Simulation summary

Mo-Pt compound MoPt3 (space group No. 59) by r²SCAN → shear modulus 104 GPa, Young's modulus 279 GPa